Computed values

With HSE06+D3, we obtain for AuS2Cl (C222_1, orthorhombic) (+1% axial strain in the [100] direction) a mean transverse strain of -0.366 %.

Calculations on hexagonal hafnium diboride (+2% axial strain in the [1-100] direction) with DFT (r2SCAN) yield a mean transverse strain of -0.301 %.

Calculations on ordered Mg0.6Hg0.4S0.2Te0.8 (R3m, rhombohedral) (+2% axial strain in the [1-100] direction) with hybrid DFT (HSE06) yield a mean transverse strain of -0.644 %.

With DFT (r2SCAN), we obtain for SnAu2Sb (P4/mmm, tetragonal) (-0.8% axial strain in the [110] direction) a mean transverse strain of 0.149 %.

With DFT-PBEsol, we obtain for MgNaSb (P4/nmm, tetragonal) (-1% axial strain in the [110] direction) a mean transverse strain of 0.319 %.

Calculations on W3NbSe7Te (P3m1, trigonal) (+3% axial strain in the [1-100] direction) with r²SCAN+D3(BJ) yield a mean transverse strain of -0.684 %.

Calculations on CuAg (P4/mmm, tetragonal) (-2.25% axial strain in the [110] direction) with DFT (r2SCAN) yield a mean transverse strain of 0.926 %.

With hybrid DFT (HSE06), we obtain for Hg4Mg3Se2Te5 (R3m, rhombohedral) (-1.6% axial strain in the [0001] direction) a mean transverse strain of 0.429 %.

Calculations on CoTa2 (I4/mcm, tetragonal) (+1.5% axial strain in the [110] direction) with DFT (r2SCAN) yield a mean transverse strain of -0.548 %.

Calculations on Ca2Ir3As4 (P4mm) (+0.75% uniaxial strain along [001]) with DFT (r2SCAN) yield a mean transverse strain of -0.206 %.

With DFT (r2SCAN), we obtain for rutile vanadium dioxide (P4_2/mnm, tetragonal) (+0.75% axial strain in the [110] direction) a mean transverse strain of -0.113 %.

With DFT (r2SCAN), we obtain for Si3Ge6C (R3m, rhombohedral) (+1% axial strain in the [0001] direction) a mean transverse strain of -0.162 %.

With DFT (r2SCAN), we obtain for Ga3NiLa (I4mm, tetragonal) (+1.5% axial strain in the [001] direction) a mean transverse strain of -0.517 %.

With DFT (r2SCAN), we obtain for TaMoTiC3 (P3m1, trigonal) (-3% axial strain in the [0001] direction) a mean transverse strain of 0.822 %.

Calculations on Zr3PtS6Se2 (R-3m, rhombohedral) (+0.8% axial strain in the [0001] direction) with hybrid DFT (HSE06) yield a mean transverse strain of -0.158 %.

With DFT (r2SCAN), we obtain for Ni2In3 (P-3m1) (-2.4% uniaxial strain along [0001]) a mean transverse strain of 0.703 %.

Calculations on Zn2MgBa (R3m, rhombohedral) (+1% axial strain in the [0001] direction) with DFT (r2SCAN) yield a mean transverse strain of -0.135 %.

With DFT-PBEsol, we obtain for ordered Cd0.4Zn0.6S0.6Se0.4 (R3m, rhombohedral) (+1.6% axial strain in the [0001] direction) a mean transverse strain of -0.462 %.

With DFT (r2SCAN), we obtain for ω-titanium (+0.5% axial strain in the [0001] direction) a mean transverse strain of -0.087 %.

Calculations on YCoIn5 (P4/mmm) (+2.4% uniaxial strain along [001]) with DFT (r2SCAN) yield a mean transverse strain of -0.612 %.

With DFT-PBEsol, we obtain for CoCeSi (P4/nmm, tetragonal) (+0.75% axial strain in the [001] direction) a mean transverse strain of -0.242 %.

With DFT-PBEsol, we obtain for vanadium monotelluride (Cmcm, orthorhombic) (-1.2% axial strain in the [100] direction) a mean transverse strain of 0.503 %.

Calculations on RhPdO2 (R-3m) (-2.4% uniaxial strain along [0001]) with DFT (r2SCAN) yield a mean transverse strain of 1.091 %.

With DFT-PBEsol, we obtain for D019 Co3Mo (P6_3/mmc, hexagonal) (-1% axial strain in the [1-100] direction) a mean transverse strain of 0.271 %.